Computed values

formula & space group & case & functional & result \\
\hline
rhombohedral Ag$_{3}$SbSe$_{3}$ & R3c & - & hybrid DFT (HSE06) & computed VBM–CBM gap 1.1 eV \\
double perovskite Ca$_{2}$ScSbO$_{6}$ & - & - & DFT (r2SCAN) & particle elongation (Gibbs–Wulff construction) 1.03; flatness of the equilibrium crystal shape 1.01; fractional area of the dominant set of symmetry-equivalent faces on the Wulff polyhedron 23 %; area-averaged γ of the equilibrium crystal shape (ECS) 1.46 J m-2; formation energy of a 5-nanometer particle -2.824 eV per atom; particle sphericity from the Wulff construction 0.935 \\
rhombohedral MoCr$_{7}$ (01$\bar{1}$5) & R$\bar{3}$m & - & DFT (r2SCAN) & surface formation energy 3.0 J m-2 \\
Ba3Zr2O7 & I4/mmm & neutral O vacancy & DFT (r2SCAN) & total magnetic moment change ΔM upon vacancy formation 0.00 Bohr magnetons \\
BaPb3Te4 & Cmmm & - & r²SCAN+rVV10 & G 22 GPa; modulus of elasticity 56 GPa \\
orthorhombic Zr$_{2}$Al$_{3}$ (151) & Fdd2 & - & r²SCAN+rVV10 & surface formation energy 2.0 J m-2 \\
rhombohedral Zr$_{3}$C$_{2}$ & R$\bar{3}$m & - & DFT (PBEsol) & G 80 GPa; modulus of elasticity 204 GPa \\
tetragonal CdZn$_{4}$O$_{5}$ & I$\bar{4}$m2 & - & hybrid DFT (HSE06) & total magnetic moment per atom 0.0 μB/atom \\
rhombohedral TbHf$_{2}$Co$_{9}$ (0001) & R$\bar{3}$m & - & RPBE & RPBE adsorption energy of N -1.06 eV \\
tetragonal Sn$_{2}$GeO$_{6}$ & P4$_{2}$/mnm & - & the study of doping limits (r²SCAN+rVV10, against HSE06's band edges) & p-type pinning level E$_{pin}$ − E$_{VBM}$ 0.65 eV; n-type Fermi-level pinning position below the conduction band edge -1.98 eV \\
monoclinic La$_{2}$Ti$_{3}$O$_{9}$ & C2/m & - & hybrid DFT (HSE06) & computed SOC-corrected band gap 3.56 eV \\
Ag8GaAl2 & C2/m & (51-1) surface & DFT (r2SCAN) & r2SCAN energy change on adsorption of H$_{2}$O without dissociation -0.45 eV \\
hexagonal Y$_{5}$Sb$_{3}$ (0001) & P6$_{3}$/mcm & - & DFT (r2SCAN) & work function Φ 2.7 eV \\
Bi3InS6 & P21/m & - & r²SCAN+rVV10 & heat of formation -0.5 eV per atom \\
orthorhombic Co$_{3}$Pd$_{5}$ & Cmmm & - & r²SCAN+rVV10 & cell volume per atom 14 Å^3/atom \\
wurtzite GaN & P63mc & - & the study of doping limits (r²SCAN, against HSE06's band edges) & n-type Fermi-level pinning position below the conduction band edge -1.20 eV; p-type pinning level E$_{pin}$ − E$_{VBM}$ 0.14 eV \\